DFT results

When Na3Sb [P6_3/mmc] (lattice fixed to that of Na3As) is calculated with PBEsol, the compression modulus is 38 GPa.